First-principles data

| crystal | symmetry | system | functional | remark | E_form [eV] |
|---|---|---|---|---|---|
| Ga₂In₄As₃Sb₃ | Pm, monoclinic | neutral antimony on the arsenic site (site 3 of 3), 24-atom cell, chemical potentials of the pure elements | r2SCAN+SOC | doubtful: it includes the strain energy of another functional's geometry | 0.26 |
| ordered W₀.₂₅Mo₀.₇₅S₀.₅Se₁.₅ | Pm, monoclinic | neutral selenium on the sulfur site (next to 2 Mo and 1 W), 24-atom cell, chemical potentials of the pure elements | r2SCAN+rVV10 | - | 0.49 |